Calculated properties

We ran scalar-relativistic ωB97M-V on an isolated Mn⁰–Pt⁰ atom pair (lowest electronic state found, classical scattering by the repulsive part of the potential, by centre-of-mass energy) (remark: not checked against measurements) and found that its diffusion cross section at 100 eV is 4.17 Å², its diffusion cross section at 300 eV is 2.71 Å², its diffusion cross section at 1000 eV is 1.57 Å² and its diffusion cross section at 3000 eV is 0.873 Å². We ran DFT (PBEsol) on Ge segregant at the N-terminated Cu(111)/TiN(111) coincidence interface (one solute atom per 0.66 nm², matched at 4:3 surface cells, rotated by 30°, TiN strained by -2.4% and -2.4%) (remark: the same calculation in r2SCAN missed its lab check; an idealized interface, with no sites tried inside the TiN) and found that its free-surface minus interface segregation energy per solute atom (Rice-Wang, negative = embrittling), with the solute on the Cu fracture surface is -0.79 eV. When an isolated Co⁰–Pd⁰ atom pair (lowest electronic state found, spin-unrestricted) is calculated with scalar-relativistic r²SCAN, the expectation value of the S² operator with the atoms 0.7 Å apart is 3.75, the expectation value of the S² operator with the atoms 0.8 Å apart is 3.75, the expectation value of the S² operator with the atoms 0.9 Å apart is 3.76, the expectation value of the S² operator with the atoms 1 Å apart is 3.76, the expectation value of the S² operator with the atoms 1.1 Å apart is 3.76 and the expectation value of the S² operator with the atoms 1.2 Å apart is 3.76. We ran optB88-vdW//rev-vdW-DF2 on the reaction MoH2Cp2(g) + 2 SiH4(g) → MoSi2(s) + 2 CpH(g) + 4 H2(g) (remark: this method missed its lab check, putting depositions too far uphill) and found that its ΔE_rxn (electronic) is -1.21 eV, its reaction Gibbs energy at 200 °C with all gaseous species at partial pressures of 1 bar is -2.99 eV, its reaction Gibbs energy at 300 °C with all gaseous species at partial pressures of 1 bar is -3.36 eV and its reaction Gibbs energy at 400 °C with all gaseous species at partial pressures of 1 bar is -3.72 eV. We ran r²SCAN+rVV10 on the etch step (*N)3SiF + HF(g) + H2O(g) → (*N)2SiF2 + *NH + H2O(g) (HF breaking the Si-N back bond, with H2O as the proton's relay) on Si3N4 (amorphous, surface F: 4.3 nm⁻², surface NH: 4.3 nm⁻²) (at the Si that starts bonded to F at 1.58, N at 1.73, N at 1.77 and N at 1.80 Å, whose 1.77 Å bond breaks, 1.16 nm² cell) (remark: one patch of a glass that a learned potential made; one site of one small amorphous model; the surface is metastable, as it has a lower form) and found that its slab valence band maximum (VBM) including surface states, relative to vacuum, before reaction is -6.24 eV, its position of the slab's lowest empty level prior to reaction, with the vacuum level set to zero is -2.20 eV, its change Δp in the outward component of the cell's electric dipole moment from the starting surface to the activated complex is 0.29 e Å and its Hirshfeld (stockholder) charge of the reacting nitrogen atom in the activated complex is -0.30 e. When the aqueous cleavage of the Si-N bond of Si(NH2)3-NHSiH3 (a cluster model of silicon nitride) by NH3 (3 further explicit waters, etchant at 1 mol/L, associative path) is calculated with PBE0-D3(BJ)/SMD//B3LYP-D4 (remark: this method missed its lab check; the change with temperature is unreliable; ωB97M-V's Si-N barriers are far below those from measured etch rates), the log10 k (Eyring, per bond, k in s⁻¹, 80 °C, 1 M etchant) is -3.5. When a Pt substitutional on Al in w-AlN (charge -3, Pt relaxed off the site, no free-carrier scattering, 1e20 defects/cm³) is calculated with HSE06 (partly with r²SCAN force constants) + T-matrix and Boltzmann transport (remark: the same calculation in r2SCAN missed its lab check on dopants that give free carriers), the mean phonon-defect scattering rate at 2 THz (mass perturbation only) is 9.0 ns⁻¹, the mean phonon-defect scattering rate at 3 THz (mass perturbation only) is 190 ns⁻¹, the mean phonon-defect scattering rate at 4 THz (mass perturbation only) is 500 ns⁻¹, the mean phonon-defect scattering rate at 6 THz (mass perturbation only) is 83 ns⁻¹, the mean phonon-defect scattering rate at 8 THz (mass perturbation only) is 57 ns⁻¹ and the mean phonon-defect scattering rate at 12 THz (mass perturbation only) is 76 ns⁻¹. When F on O's site in amorphous In-Ga-Zn oxide (In:Ga:Zn = 1:1:2) (charge +1, as a fluoride ion, with F bonded to Zn at 2.01 Å, Zn at 2.02 Å, In at 2.24 Å) is calculated with DFT (r2SCAN) (remark: a learned potential made the glass), the wavenumber of the highest harmonic normal mode of the defect in a frozen host is 394 cm^-1 and the QTAIM charge of that F atom is -0.79 e. When the reaction OH* → H* + O* on Si-terminated TaSi2(10-12) is calculated with r²SCAN+rVV10//rev-vdW-DF2 (remark: not checked against measurements; the surface itself rearranges), the reaction energy E_rxn, non-interacting separate adsorbates is -0.70 eV. When one triplet O2 molecule in compacted amorphous SiO2 (at one cell's bottleneck, in a ring of 7 Si and 7 O atoms, centred 1.87 Å from the nearest atom of the undisturbed glass, closest contact O to O 2.36 Å) is calculated with r²SCAN on r²SCAN+rVV10 geometries (remark: not checked against measurements; the glass is a bond-switching model; the search can miss sites where the gas takes an electron or reacts), the bottleneck energy of the easiest permeation path through the glass, relative to the permeant in vacuum is 2.18 eV and the E_a for diffusion (highest transition state on the easiest route through the glass vs. the most stable site) is 1.85 eV. We ran PBEsol ΔSCF on r²SCAN+rVV10 geometries on a Cl atom (bonded to 3 Mo of the surface) of reacted HfCp2Cl2 (split into C10H9ClHf (on Mo), H (on Mo) and Cl (on Mo)) on pristine Mo(110) (coverage 0.89 per nm²) (remark: its lab check passed, but had no case like this; other products may be lower) and found that its Cl 2p3/2 BE (vs. E_F, one-point calibration to experiment) is 199.42 eV. We ran ωB97M-V/C-PCM//B3LYP-D4 on Si–N bond cleavage by HF together with H3O⁺ in the silicon nitride cluster model Si(NH2)2F-NH2 in aqueous solution (3 further explicit waters, etchant at 1 mol/L, its parts already together, associative path) (remark: this method missed its lab check) and found that its ΔG_IM4 relative to the sum of the isolated reactants (adduct, T = 25 °C) is -119.4 kJ/mol, its ΔG(separated reactants → TS3) at 25 °C with 3 H transfers in TS3 is -102.7 kJ/mol, its free energy of intermediate 5 (adduct) at 25 °C with respect to the separated reactants is -192.0 kJ/mol, its ΔG_TS4 relative to the sum of the isolated reactants (Si-N scission, T = 25 °C) is -138.9 kJ/mol and its relative free energy of the product complex (PC) at 25 °C, with the sum of the isolated reactants set to zero is -201.4 kJ/mol. When tetragonal (P42/nmc) Hf0.5Zr0.5O2 doped with 9.38 at.% Si (cation basis) (stress-free, one quasi-random Zr15Hf14Si3O64 cell) is calculated with r²SCAN+rVV10 (remark: the tetragonal cell is distorted, and is tetragonal only on average; the cell is held, and may deform if free), the average Born effective charge of Si is 3.93 e, the average Born effective charge of Hf is 5.25 e, the average Born effective charge of Zr is 5.34 e and the average Born effective charge of O is -2.58 e. When a Cl atom (in AlCl2; bonded to Al; one of 2 alike) of reacted AlMeCl2 (split into AlCl2 (on Si) and CH3 (on Si)) on clean Si(100)-p(2×2) surface with asymmetric dimers (coverage 0.85 per nm²) is calculated with r²SCAN+rVV10 (remark: other products may be lower), the bond length d(Cl-Al) is 2.09 Å and the z coordinate relative to the highest non-hydrogen atom of the slab without adsorbate is 2.7 Å. When a C atom (bonded to 3 H and C; one of 2 alike) of intact adsorbed tricarbonyl(2,3-dimethylbutadiene)ruthenium on pristine Ru(0001) (coverage 0.99 per nm²) is calculated with RPBE ΔSCF on r²SCAN+rVV10 geometries (remark: not checked against measurements; at best metastable, as a reacted form is lower; the hole is probably overscreened in this small cell; a charge-transfer final state, so the main line may lie higher), the core-level C 1s binding-energy shift (relative to C bonded to 3 H and C in gaseous Ru(dmbd)(CO)3, after adding the adsorbate-free surface's work function) is -0.93 eV. We ran B2GP-PLYP-D3(BJ)//ωB97X-D3(BJ) on the gas-phase dissociative ionization e⁻ + InMe(OEt) → InMe + OEt⁺ (rearranged) + 2 e⁻ (remark: not checked against measurements) and found that its E_th (thermochemical, 0 K) is 8.13 eV. When the surface reaction SiHCH3* → SiCH3* + H* on the Si-terminated MnP-type RhSi(011) surface (axes b < a < c) is calculated with harmonic transition-state theory on rev-vdW-DF2 (remark: this method missed its lab check on barriers), the 200 °C forward rate constant, log10(k/s⁻¹) is 9.2, the 300 °C forward rate constant, log10(k/s⁻¹) is 9.8, the 400 °C forward rate constant, log10(k/s⁻¹) is 10.3 and the log10 of the reverse rate constant in s⁻¹ at 300 °C, per site at unit coverages is 9.6. We ran PBEsol ΔSCF on r²SCAN+rVV10 geometries on a surface Ru atom (bonded to 6 Al and 4 Ru, and to C of the adsorbate; 0.1 Å above the adsorbate-free surface's top heavy atom; one of 2 alike) beside intact adsorbed CoCp(CO)2 on bare (110) face of RuAl (coverage 1.00 per nm²) (remark: its lab check passed, but had no case like this) and found that its Ru 3d5/2 core-level shift with respect to the substrate line is 0.41 eV. When the intermediate that forms as the H2F3⁻ ion splits the Si–O bond of an aqueous Si(OSiH3)3-OH cluster used to model SiO2 (3 further explicit waters, etchant at 1 mol/L, associative path; at this point: adduct) is calculated with ωB97M-V/SMD//B3LYP-D4, the Wiberg bond index of the Si–O bond to the leaving group is 0.43, the IAO atomic charge at the Si centre is 1.91 e, the intrinsic atomic orbital (IAO) charge of the departing oxygen is -0.72 e and the Wiberg bond order of the new Si–F bond is 0.47. When CH3NHC(a) → CH2NHC(a) + H(a) on the Ni(111) facet is calculated with r²SCAN+rVV10//rev-vdW-DF2 (remark: the same calculation in rev-vdW-DF2 missed its lab check), the E_TS − E_IS, with the adsorbed reactant as initial state is 1.31 eV. We ran PBEsol + Landauer transport on substitutional Cu on Sc sites at the Σ5 (310)[001] STGB in L1₂ Al3Sc (0.95 solute atoms per nm²) (remark: the same calculation in r2SCAN missed its lab check on pure metals' clean boundaries; may not be converged) and found that its ΔRA relative to the clean boundary is 0.31 fΩ m², its specific resistance is 2.07 fΩ m², its electron reflection coefficient R (mean) is 54.6 % and its Landauer conductance per unit area is 0.2639 ×10¹⁵ S/m². We ran optB88-vdW//PBE0-D3(BJ) on the gas-phase reaction AlClF2 → AlClF + F (remark: not checked against measurements) and found that its reaction enthalpy Δ_rH at T = 298 K is 638.3 kJ/mol. When oxygen vacancy (V_O) close to the interface between amorphous HfO2 and amorphous InGaZn4O7 (6.7 Å into the amorphous InGaZn4O7 from interface 1, total charge +2, reaction: H in the O vacancy + H on a nearby anion → the vacancy + H2) is calculated with DFT (r2SCAN) (remark: one path at one site in one model; an end point may not be fully relaxed; may include a change elsewhere in the stack; the reactants have a lower arrangement; not checked against measurements), the activation energy of the forward reaction is 0.41 eV and the reaction energy, ΔE is 0.04 eV. When hydrogen interstitial defect in amorphous In-Ga-Zn oxide of metal composition In:Ga:Zn = 3:1:2 (charge +1, as a hydroxyl whose O is bonded to Ga at 1.86 Å, In at 2.11 Å, with the next O 1.53 Å from H) is calculated with DFT (r2SCAN) (remark: a learned potential made the glass; this method's wavenumbers just missed their lab check), the harmonic ν(O-H) is 2714 cm^-1, the d_O-H is 1.015 Å and the Bader charge of H is 0.63 e.